Si monovacancy near the interface between SiO2 and Si(111), 4.9 Å into the Si from interface 1, at a site bonded to 4 Si by HSE06 (remark: one site in one model; one charge is only metastable; a nearby site is lower; a lower state of another sort isn't counted; the defect moves or rebonds away from this site; this method missed its lab check; includes rebonding) -> vertical trap level ET − EV(Si) for charge -1 → -2 1.45 eV, Franck-Condon relaxation energy in charge state -2 after the vertical transition from -1 0.29 eV, vertical trap level ET − EV(Si) for charge -2 → -1 0.95 eV, Franck-Condon relaxation energy in charge state -1 after the vertical transition from -2 0.21 eV, ΔQ between the relaxed geometries of charge states -1 and -2 7.7 amu^½ Å